Hf$_{10}$RuSb$_5$ (#97) by r2SCAN => field gradient Vzz (Ru) 7.22 ×10²¹ V/m², field gradient's asymmetry (Ru) 0.00, quadrupole coupling size (Ru) 80.3 MHz, highest NQR line (Ru) 24.1 MHz
ordered RbHg$_{0.5}$Zn$_{0.5}$F$_3$ (#225) by r2SCAN => field gradient Vzz (Rb) 0.00 ×10²¹ V/m², field gradient Vzz (Hg) 0.00 ×10²¹ V/m², field gradient Vzz (Zn) 0.00 ×10²¹ V/m², field gradient Vzz (F) 10.6 ×10²¹ V/m², field gradient's asymmetry (F) 0.00
La$_6$O$_{12}$Sb$_4$Se$_3$ (#227) by r2SCAN => field gradient Vzz (La) 15.9 ×10²¹ V/m², field gradient's asymmetry (La) 0.78, quadrupole coupling size (La) 79.1 MHz, highest NQR line (La) 15.9 MHz, field gradient Vzz (Sb) -34.0 ×10²¹ V/m², field gradient's asymmetry (Sb) 0.00
CaO$_3$PdSr (#44) by r2SCAN => field gradient Vzz (Sr) 3.13 ×10²¹ V/m², field gradient's asymmetry (Sr) 0.05, quadrupole coupling size (Sr) 23.1 MHz, highest NQR line (Sr) 3.85 MHz, field gradient Vzz (Ca) 1.74 ×10²¹ V/m², field gradient's asymmetry (Ca) 0.80
AuBaSr$_3$ (#221) by r2SCAN => field gradient Vzz (Ba) 0.00 ×10²¹ V/m², field gradient Vzz (Sr) -6.44 ×10²¹ V/m², field gradient's asymmetry (Sr) 0.00, quadrupole coupling size (Sr) 47.5 MHz, highest NQR line (Sr) 7.92 MHz, field gradient Vzz (Au) 0.00 ×10²¹ V/m²
Cs2Cu3PuCl12 (C2/m) by r²SCAN+U+rVV10 => field gradient Vzz (Cs) -0.178 ×10²¹ V/m², field gradient's asymmetry (Cs) 0.52, quadrupole coupling size (Cs) 0.015 MHz, highest NQR line (Cs) 0.003 MHz
CaMg$_5$Pd$_6$ (#10) by r2SCAN => field gradient Vzz (Ca) 0.84 ×10²¹ V/m², field gradient's asymmetry (Ca) 0.09, quadrupole coupling size (Ca) 0.830 MHz, highest NQR line (Ca) 0.178 MHz
NaLiBeF4 (Pnma) by r2SCAN => field gradient Vzz (Na) 0.78 ×10²¹ V/m², field gradient's asymmetry (Na) 0.03, quadrupole coupling size (Na) 1.96 MHz, highest NQR line (Na) 0.980 MHz, field gradient Vzz (Li) 0.042 ×10²¹ V/m², field gradient's asymmetry (Li) 0.23